Nb16Ca12Ba3RbO48 (space group Pm)
functional: r²SCAN
calculated band gap: 0.00 eV

Cs6K4Pd3Pt2C10 (space group Cm)
functional: HSE
calculated band gap: 2.20 eV

NOAsF6 (space group Pa-3)
functional: r²SCAN+rVV10
calculated band gap: 3.14 eV

Na6BP(PO4)2 (space group Imm2)
functional: HSE
calculated band gap: 1.30 eV

ScTa3O6 (space group P6322)
functional: HSE
calculated band gap: 2.06 eV

MgBeSe2 (magnesium beryllium selenide) (space group I-42d)
functional: HSE
calculated band gap: 3.62 eV

LiAlO2 (lithium aluminum oxide) (space group I-42d)
functional: DD-r²SCANH
calculated band gap: 9.27 eV

Sn8NaRb4TeBr3Cl16 (space group P1)
functional: HSEsol
calculated band gap: 3.17 eV